Computed values

CdSnI4, two-dimensional structure, at the lattice parameters of PbSnI4 / DFT-PBEsol / calculated bandgap: 1.9 eV
Pt5SSe5Te4 [P3m1] / r2SCAN+rVV10 (remark: doubtful: it includes the strain energy of another functional's geometry) / heat of formation: -0.4 eV per atom
Al2PAs [R3m], +1.5% biaxial strain in the (0001) plane / PBE+D3(BJ) / strain energy per atom: 5.129 meV per atom / mean in-plane stress σ∥ (positive = tensile): 2.531 GPa
Cd4SSeTe2 [P3m1, No. 156], +2% uniaxial strain parallel to [0001] / DFT-r2SCAN / calculated bandgap: 0.5 eV